Simulation summary

gaseous AlMe2(NH2) by PBE0-D3(BJ) -> dipole moment 0.49 D, HOMO energy -7.24 eV, calculated HOMO-LUMO gap 6.79 eV, zero-point energy 253.9 kJ/mol, standard entropy at 298 K 344 J/(mol K), harmonic wavenumber of the strongest infrared band 757 cm-1
isolated neutral Ge–Mo atom pair, lowest electronic state found, positive if the Mo end is positive by scalar-relativistic r2SCAN -> dipole moment (2.2 Å apart) 2.04 D
gaseous VCl3(NH2) by PBE0-D3(BJ) -> dipole moment 3.06 D, HOMO energy -7.70 eV, calculated HOMO-LUMO gap 3.80 eV, zero-point energy 76.7 kJ/mol, standard entropy at 298 K 386 J/(mol K), harmonic wavenumber of the strongest infrared band 537 cm-1
gaseous Rh(acac)3, from the crystal with space group P21/c, 4 formula units per primitive cell, hypothetical packing copied from the Cr analogue by rev-vdW-DF2 -> dipole moment 0.01 D, lowest harmonic wavenumber 30 cm-1, mean Rh-O bond length 2.003 Å
isolated neutral K–Ca atom pair, lowest electronic state found, positive if the Ca end is positive by scalar-relativistic r2SCAN -> dipole moment (0.5 Å apart) 1.16 D, dipole moment (0.6 Å apart) 0.23 D, dipole moment (0.7 Å apart) 0.19 D, dipole moment (0.8 Å apart) 0.33 D, dipole moment (0.9 Å apart) 0.35 D, dipole moment (1 Å apart) 0.32 D
gaseous RuH2Cl, name: chlorodihydridoruthenium by ωB97M-V without VV10//ωB97X-D3(BJ) (remark: a species has a lower, rearranged form) -> dipole moment 3.66 D
gaseous MoEtCl3, name: trichloro(ethyl)molybdenum by ωB97M-V without VV10//ωB97X-D3(BJ) -> dipole moment 2.11 D
gaseous Ir(SiCl3)(CO)2 by ωB97X-D3(BJ) -> dipole moment 0.84 D
gaseous Si(NMe2)3(acac), acac: acetylacetonato by PBE0-D3(BJ) -> dipole moment 4.45 D, HOMO energy -6.39 eV, calculated HOMO-LUMO gap 5.47 eV, zero-point energy 951.5 kJ/mol, standard entropy at 298 K 666 J/(mol K), harmonic wavenumber of the strongest infrared band 1648 cm-1
isolated neutral B–Ta atom pair, lowest electronic state found, positive if the Ta end is positive by scalar-relativistic r2SCAN -> dipole moment (0.45 Å apart) 1.10 D, dipole moment (0.5 Å apart) 1.24 D, dipole moment (0.6 Å apart) 1.80 D, dipole moment (0.7 Å apart) 2.41 D, dipole moment (0.8 Å apart) 2.98 D, dipole moment (0.9 Å apart) 0.02 D
gaseous TiCl3(OEt) by PBE0-D3(BJ) -> dipole moment 3.96 D, HOMO energy -9.01 eV, calculated HOMO-LUMO gap 6.17 eV, zero-point energy 196.3 kJ/mol, standard entropy at 298 K 435 J/(mol K), harmonic wavenumber of the strongest infrared band 1190 cm-1
gaseous TiI3 by ωB97X-D3(BJ) -> dipole moment 0.00 D
isolated neutral Mn–Ge atom pair, lowest electronic state found, positive if the Ge end is positive by scalar-relativistic r2SCAN -> dipole moment (1.2 Å apart) 0.77 D, dipole moment (1.3 Å apart) 0.34 D, dipole moment (1.4 Å apart) -0.27 D, dipole moment (1.5 Å apart) -1.14 D, dipole moment (1.6 Å apart) -1.53 D, dipole moment (1.8 Å apart) -2.06 D
gaseous WO2Br2, name: dibromodioxotungsten by ωB97M-V without VV10//ωB97X-D3(BJ) -> dipole moment 2.13 D
gaseous Ni(CO)4 by PBE0-D3(BJ) -> dipole moment 0.00 D, HOMO energy -7.74 eV, calculated HOMO-LUMO gap 6.72 eV, zero-point energy 84.7 kJ/mol, standard entropy at 298 K 394 J/(mol K), harmonic wavenumber of the strongest infrared band 2148 cm-1
isolated neutral Si–Ar atom pair, lowest electronic state found, positive if the Ar end is positive by scalar-relativistic r2SCAN -> dipole moment (1.6 Å apart) 4.47 D, dipole moment (1.8 Å apart) 3.98 D, dipole moment (2 Å apart) 3.34 D, dipole moment (2.2 Å apart) 2.68 D, dipole moment (2.4 Å apart) 2.06 D, dipole moment (2.6 Å apart) 1.51 D
gaseous MoO(OEt), name: ethoxooxomolybdenum by ωB97M-V without VV10//ωB97X-D3(BJ) -> dipole moment 2.93 D
gaseous TaF4(SMe) by PBE0-D3(BJ) -> dipole moment 2.28 D, HOMO energy -8.06 eV, calculated HOMO-LUMO gap 5.41 eV, zero-point energy 126.6 kJ/mol, standard entropy at 298 K 420 J/(mol K), harmonic wavenumber of the strongest infrared band 696 cm-1
isolated neutral He–N atom pair, lowest electronic state found, positive if the N end is positive by scalar-relativistic r2SCAN -> dipole moment (0.05 Å apart) -0.09 D, dipole moment (0.07 Å apart) -0.19 D, dipole moment (0.1 Å apart) -0.40 D, dipole moment (0.125 Å apart) -0.59 D, dipole moment (0.15 Å apart) -0.79 D, dipole moment (0.2 Å apart) -1.13 D
gaseous Co(hfac)2, hfac: hexafluoroacetylacetonato by PBE0-D3(BJ) -> dipole moment 0.00 D, HOMO energy -8.22 eV, calculated HOMO-LUMO gap 5.05 eV, zero-point energy 355.4 kJ/mol, standard entropy at 298 K 722 J/(mol K), harmonic wavenumber of the strongest infrared band 1243 cm-1
gaseous Ga2(C6H14NO)2(tBu)4 (C6H14NO has SMILES CC(C)(C)NCC[O-]), from the crystal with space group P21/c, 2 formula units per primitive cell by rev-vdW-DF2 -> dipole moment 1.62 D, mean Ga-O bond length 1.996 Å, mean Ga-C bond length 2.029 Å
gaseous GeH3(iBu), name: isobutylgermane by ωB97M-V without VV10//ωB97X-D3(BJ) -> dipole moment 0.85 D
isolated neutral Si–La atom pair, lowest electronic state found, positive if the La end is positive by scalar-relativistic r2SCAN -> dipole moment (0.6 Å apart) 3.04 D, dipole moment (0.7 Å apart) 3.50 D, dipole moment (0.8 Å apart) 4.95 D, dipole moment (0.9 Å apart) 5.56 D, dipole moment (1 Å apart) 5.08 D, dipole moment (1.1 Å apart) 3.71 D
gaseous InH2(SiH3) by PBE0-D3(BJ) -> dipole moment 0.09 D, HOMO energy -7.37 eV, calculated HOMO-LUMO gap 5.22 eV, zero-point energy 92.6 kJ/mol, standard entropy at 298 K 328 J/(mol K), harmonic wavenumber of the strongest infrared band 1792 cm-1
gaseous ScCl2(OiPr), name: dichloro(isopropoxo)scandium by ωB97M-V without VV10//ωB97X-D3(BJ) -> dipole moment 3.69 D
an isolated pair of neutral Cl and Cr atoms, lowest electronic state found, positive if the Cr end is positive by scalar-relativistic r2SCAN -> dipole moment (0.2 Å apart) -3.87 D, dipole moment (0.25 Å apart) -3.03 D, dipole moment (0.3 Å apart) -3.31 D, dipole moment (0.35 Å apart) -3.04 D, dipole moment (0.4 Å apart) -0.04 D, dipole moment (0.45 Å apart) 3.63 D
gaseous Ge(iPr)Cl3 by PBE0-D3(BJ) -> dipole moment 3.28 D, HOMO energy -8.65 eV, calculated HOMO-LUMO gap 7.34 eV, zero-point energy 257.9 kJ/mol, standard entropy at 298 K 427 J/(mol K), harmonic wavenumber of the strongest infrared band 431 cm-1
isolated neutral Co–Pt atom pair, lowest electronic state found, positive if the Pt end is positive by scalar-relativistic r2SCAN -> dipole moment (0.8 Å apart) 0.61 D, dipole moment (0.9 Å apart) 0.99 D, dipole moment (1 Å apart) 1.42 D, dipole moment (1.1 Å apart) 1.74 D, dipole moment (1.2 Å apart) 1.45 D, dipole moment (1.3 Å apart) 0.74 D
gaseous SiHClI2 by ωB97X-D3(BJ) -> dipole moment 0.63 D
isolated neutral Fe–Tc atom pair, lowest electronic state found, positive if the Tc end is positive by scalar-relativistic r2SCAN -> dipole moment (1.2 Å apart) 0.43 D, dipole moment (1.3 Å apart) 0.47 D, dipole moment (1.4 Å apart) 0.66 D, dipole moment (1.5 Å apart) 0.73 D, dipole moment (1.6 Å apart) 1.02 D, dipole moment (1.8 Å apart) 1.10 D
gaseous WH(NH2)(CO)5 by ωB97X-D3(BJ) -> dipole moment 1.06 D
gaseous Y(C5Me5)2(C6H8N) (C6H8N has SMILES Cc1ccc(C)[n-]1), from the crystal with space group P21/c, 4 formula units per primitive cell by rev-vdW-DF2 -> dipole moment 3.45 D, mean Y-N bond length 2.280 Å, mean Y-C bond length 2.665 Å